formula  case  theory  remark  segregation energy from interstitial solution in bulk iridium (negative when the solute is bound) [eV]
B at the Σ7 (321)[-111] symmetric tilt grain boundary in fcc Ir  substituting for Ir on the boundary plane, one solute atom per 0.83 nm²  r²SCAN  this method missed its lab check  -0.68